DFT results

PBEsol, with HSE06's band energies predicts that Al3CuP2Se2 (space group P-4m2, tetragonal) has a hole weighted mobility μ_w (mobility × DOS mass^(3/2)) of 88 cm²/(V s) and a basal-plane hole mobility (tetragonal, trigonal or hexagonal crystal) of 61 cm²/(V s).
PBEsol, with HSE06's band energies predicts that AgAl3P2Te2 (space group P-4m2, tetragonal) has a hole weighted mobility μ_w (mobility × DOS mass^(3/2)) of 230 cm²/(V s) and a basal-plane hole mobility (tetragonal, trigonal or hexagonal crystal) of 61 cm²/(V s).
PBEsol, with HSE06's band energies predicts that Ga2Mg2SSe4 (space group P-3m1, trigonal) has a hole weighted mobility μ_w (mobility × DOS mass^(3/2)) of 28 cm²/(V s) and a μ_h (basal plane) of 35 cm²/(V s).
PBEsol, with HSE06's band energies gives BeMgP4Sn2 (space group I-4, tetragonal) a hole weighted mobility μ_w (mobility × DOS mass^(3/2)) of 100 cm²/(V s) and a basal-plane hole mobility (tetragonal, trigonal or hexagonal crystal) of 200 cm²/(V s).
PBEsol, with HSE06's band energies gives BeCd4Te5 (space group I-4, tetragonal) a hole weighted mobility μ_w (mobility × DOS mass^(3/2)) of 57 cm²/(V s) and a basal-plane hole mobility (tetragonal, trigonal or hexagonal crystal) of 100 cm²/(V s).
PBEsol, with HSE06's band energies gives S4SnZn2 (space group I-42m, tetragonal) a hole weighted mobility μ_w (mobility × DOS mass^(3/2)) of 43 cm²/(V s) and a basal-plane hole mobility (tetragonal, trigonal or hexagonal crystal) of 25 cm²/(V s).
PBEsol, with HSE06's band energies predicts that CdGe2MgP4 (space group I-4, tetragonal) has a hole weighted mobility μ_w (mobility × DOS mass^(3/2)) of 91 cm²/(V s) and a basal-plane hole mobility (tetragonal, trigonal or hexagonal crystal) of 230 cm²/(V s).